Relaxed structures from a DFT study of the aqueous cleavage of the Si-O bond of Si(OH)3-OH by F⁻; 6 further explicit waters

They can include metastable forms and fragments. Learned potentials proposed many of the starting structures.

The reactants' complex (1 F, 16 H, 10 O and 1 Si atoms, charge -1, singlet), relaxed in B3LYP-D4 in a continuum of water:
28
pbc="F F F"
O -1.597 1.42 -0.232
Si -1.867 0.096 0.689
O -1.207 -1.228 -0.026
O -1.315 0.27 2.212
O -3.481 -0.129 0.88
F 0.658 2.472 -0.046
O -1.766 1.125 -2.977
O 0.596 -2.76 1.354
O 1.158 1.296 2.253
O 2.56 -0.887 1.225
O 0.082 -0.862 -2.302
O 2.106 0.561 -1.144
H -0.682 1.875 -0.167
H -0.735 -1.113 -0.908
H 1.731 0.544 1.982
H -3.98 -0.512 0.144
H -1.776 1.323 -2.01
H -1.416 1.926 -3.394
H -0.102 -2.26 0.863
H 0.756 -3.555 0.823
H 1.042 1.825 1.42
H -0.498 -0.178 -2.708
H 1.919 -1.642 1.286
H 3.41 -1.227 1.541
H -0.387 0.63 2.31
H 0.856 -0.352 -1.944
H 2.349 0.024 -0.359
H 1.589 1.32 -0.765

The products' complex (1 F, 16 H, 10 O and 1 Si atoms, charge -1, singlet), relaxed in B3LYP-D4 in a continuum of water:
28
pbc="F F F"
O 2.148 1.517 -0.333
Si 0.55 1.873 -0.296
O 0.071 2.047 -1.85
O -0.34 0.898 0.589
O -2.27 0.842 -2.448
F 0.47 3.384 0.332
O 0.552 0.341 3.028
O 2.369 -2.381 0.449
O -1.199 -1.707 -2.557
O 2.995 -0.003 1.737
O -0.239 -1.658 0.013
O -2.97 0.973 0.244
H 2.508 0.993 0.434
H -0.799 1.633 -2.107
H -2.665 0.863 -1.544
H -1.954 -0.088 -2.55
H 0.474 1.133 3.58
H 0.159 0.596 2.142
H 1.424 -2.158 0.253
H 2.799 -2.435 -0.418
H -0.867 -1.759 -1.625
H -1.845 -2.424 -2.635
H 2.207 0.108 2.321
H 2.854 -0.883 1.312
H -0.29 -0.678 0.253
H -0.825 -2.111 0.637
H -3.331 0.148 0.599
H -1.988 0.938 0.441

An intermediate (1 F, 16 H, 10 O and 1 Si atoms, charge -1, singlet), relaxed in B3LYP-D4 in a continuum of water:
28
pbc="F F F"
O -1.677 0.234 0.219
Si -1.096 1.586 -0.647
O -0.165 2.716 0.211
O -1.611 1.79 -2.235
O 0.328 0.743 -1.168
F -2.531 2.46 -0.16
O 0 -0.935 2.104
O -2.14 -2.26 -0.864
O 0.459 -1.864 -1.829
O 2.816 0.539 0.31
O 1.926 -2.12 0.429
O 1.22 1.564 2.387
H -2.512 0.427 0.672
H -0.707 3.406 0.622
H 0.394 -0.884 -1.663
H 1.121 0.784 -0.6
H -0.612 -0.576 1.422
H 0.677 -1.426 1.589
H -2.829 -2.174 -1.54
H -2.025 -1.349 -0.501
H 1.422 -2.161 -0.429
H -0.44 -2.181 -1.594
H 2.414 0.925 1.119
H 2.647 -0.424 0.392
H -0.972 1.43 -2.867
H 2.38 -2.971 0.523
H 0.728 2.039 1.682
H 0.785 0.679 2.416

An intermediate (1 F, 16 H, 10 O and 1 Si atoms, charge -1, singlet), relaxed in B3LYP-D4 in a continuum of water:
28
pbc="F F F"
O 0.052 2.649 -0.152
Si -0.902 1.544 -0.988
O -1.05 1.602 -2.65
O -1.531 0.266 -0.159
O 0.734 0.651 -1.342
F -2.3 2.504 -0.747
O -0.914 -0.077 2.554
O 0.638 -2.191 1.556
O 0.435 -1.565 -2.698
O 2.21 -0.131 0.688
O -0.794 -2.176 -0.557
O 1.11 1.833 2.33
H -0.457 3.417 0.146
H -1.868 2.028 -2.943
H 0.667 -0.164 -1.937
H 1.296 0.369 -0.549
H -1.236 0.131 1.647
H -0.377 -0.887 2.408
H 0.05 -2.293 0.716
H 0.917 -3.079 1.819
H -0.072 -1.937 -1.88
H 1.258 -2.072 -2.755
H 1.989 0.561 1.354
H 1.744 -0.938 1.022
H -1.219 -0.694 -0.34
H -1.562 -2.764 -0.593
H 0.788 2.218 1.486
H 0.394 1.195 2.562

An intermediate (1 F, 16 H, 10 O and 1 Si atoms, charge -1, singlet), relaxed in B3LYP-D4 in a continuum of water:
28
pbc="F F F"
O 0.621 2.389 0.052
Si -0.467 1.311 -0.657
O -0.846 1.489 -2.28
O -0.821 -0.053 0.113
O 1.229 0.531 -1.432
F -1.819 2.242 -0.153
O -0.617 -0.115 2.732
O -3.269 -1.024 -0.12
O 0.729 -1.821 -2.706
O 2.699 -0.71 0.48
O 0.453 -2.28 -0.042
O 1.809 1.167 2.319
H 0.17 3.13 0.481
H -1.702 1.921 -2.414
H 1.028 -0.248 -2.015
H 1.836 0.158 -0.735
H -1.303 0.453 3.113
H -0.754 -0.064 1.734
H -2.355 -0.617 -0.031
H -3.878 -0.326 0.159
H -0.128 -1.854 -3.159
H 0.56 -2.193 -1.805
H 2.455 -0.122 1.236
H 2.017 -1.417 0.478
H -0.081 -1.41 0.034
H -0.044 -2.952 0.446
H 1.496 1.692 1.55
H 0.982 0.722 2.624
